DFT results

## ScN (scandium nitride) (Fm$\bar{3}$m), cleavage along the (211) plane
r2SCAN meta-GGA results
remark: this method missed its lab check; may depend on the slab's thickness; leaves out plastic flow and lattice trapping
Griffith K_Ic for the least tough crack-front direction: 1.52 MPa m^0.5
mode I critical stress intensity factor from the Griffith criterion, maximized over crack-front directions: 1.54 MPa m^0.5